DFT results

N_O defect in a-In-Ga-Zn-O with a cation ratio of In:Ga:Zn = 2:1:2, charge 0, with N bonded to Zn at 1.91 Å, Zn at 1.93 Å, In at 2.17 Å, In at 2.25 Å; r2SCAN (remark: a learned potential made the glass); net atomic charge of that N from Bader analysis -1.22 e
the Σ55 (9-52)[11-2] symmetric tilt grain boundary in bcc Nb; PBEsol (remark: the same calculation in r2SCAN missed its lab check); grain boundary energy per unit area 1.348 J/m2
amorphous In-Ga-Zn oxide (In:Ga:Zn = 3:1:1), O atom (bonded to 2 In and 1 Ga; 3.62 Å from the defect) at an O vacancy holding one H (charge -1; as H on metal; the missing O was bonded to 2 In and 1 Zn; nearest metals In at 1.6 Å, In at 2.1 Å, In at 2.2 Å, Zn at 2.6 Å and Zn at 3.1 Å); r2SCAN (remark: such values missed their lab check; a learned potential made the glass; it may ionize in a larger cell; metals trap two of the electrons, and in HSE06 such forms are almost never as stable as charge +1); ¹⁷O quadrupole coupling C_Q (eQV_zz/h) 4.19 MHz; η (EFG) 0.55
H⁻ + MoCl3 dissociation channel of isolated MoHCl3⁻; ωB97M-V//ωB97X-D3(BJ) (remark: not checked against measurements); ΔE_diss(0 K) 4.16 eV